{"compound": "Fe3GaTe2", "space_group": "P6_3/mmc", "method": "r2SCAN+rVV10", "spin polarisation of the current [%]": 67, "root-mean-square Fermi velocity [10⁵ m/s]": 3.55, "lowest plasma frequency of any direction [eV]": 1.80, "resistivity times mean free path [10⁻¹⁶ Ω m²]": 21.1, "resistivity times mean free path, along the best axis [10⁻¹⁶ Ω m²]": 15.8, "resistivity times mean free path, along the worst axis [10⁻¹⁶ Ω m²]": 62.7}
{"compound": "ThMn2Ga3", "space_group": "P6/mmm", "method": "DFT-r2SCAN", "spin polarisation of the current [%]": 15, "lowest plasma frequency of any direction [eV]": 4.07, "highest plasma frequency of any direction [eV]": 4.61, "resistivity times mean free path [10⁻¹⁶ Ω m²]": 13.9, "resistivity times mean free path, along the best axis [10⁻¹⁶ Ω m²]": 13.3, "resistivity times mean free path, along the worst axis [10⁻¹⁶ Ω m²]": 15.1}
{"compound": "LiMnS2", "space_group": "I4_1/amd", "method": "DFT-r2SCAN", "spin polarisation of the current [%]": 100, "lowest plasma frequency of any direction [eV]": 1.30, "highest plasma frequency of any direction [eV]": 4.25, "resistivity times mean free path [10⁻¹⁶ Ω m²]": 28.5, "resistivity times mean free path, along the best axis [10⁻¹⁶ Ω m²]": 20.0, "resistivity times mean free path, along the worst axis [10⁻¹⁶ Ω m²]": 188.7}
{"compound": "MnFe3Rh4", "space_group": "R-3m", "method": "DFT-r2SCAN", "spin polarisation of the current [%]": 74, "lowest plasma frequency of any direction [eV]": 4.29, "highest plasma frequency of any direction [eV]": 4.82, "resistivity times mean free path [10⁻¹⁶ Ω m²]": 18.8, "resistivity times mean free path, along the best axis [10⁻¹⁶ Ω m²]": 17.3, "resistivity times mean free path, along the worst axis [10⁻¹⁶ Ω m²]": 19.5}